First-principles data

According to optB88-vdW//rev-vdW-DF2, Si₃H₈_ads → SiH₃SiH₂SiH₂_ads + H_ads on silicon-terminated TiSi₂(111) with the C54 structure (remark: not checked against measurements) has an energy change of the surface reaction, each species adsorbed on its own of -0.34 eV.